r2SCAN+U run on monoclinic MnPO4 [No. 15] finished: stiffness coefficient c44 = 92.9 GPa, stiffness coefficient c55 = 65.0 GPa, stiffness coefficient c66 = 60.1 GPa, stiffness coefficient c15 = 44.1 GPa, stiffness coefficient c25 = 20.3 GPa, stiffness coefficient c35 = 38.3 GPa